LaPtSnSi (Cmcm); DFT (PBEsol); DOS within ~0.2 eV of EF 0.353 states/eV per atom
Cd2HgS3 (I4/mmm, no. 139); r2SCAN+rVV10; DOS within ~0.2 eV of EF 0.164 states/eV per atom
C5Sn4W (P3m1, no. 156); optB88-vdW; DOS within ~0.2 eV of EF 0.292 states/eV per atom
AsAuSe (P2_1/m, no. 11); MS0; DOS within ~0.2 eV of EF 0.427 states/eV per atom
TaMo2W3Al2 (C2); AM05; DOS within ~0.2 eV of EF 0.310 states/eV per atom
CdSnSeTe (Amm2); DFT (LDA); DOS within ~0.2 eV of EF 0.362 states/eV per atom; mean Fermi speed 6.457 10⁵ m/s
NiSi4TiW2 (Pm, no. 6); hybrid DFT (HSE06); DOS within ~0.2 eV of EF 0.495 states/eV per atom
MoWS6 (P4mm); DFT (PBEsol); DOS within ~0.2 eV of EF 0.260 states/eV per atom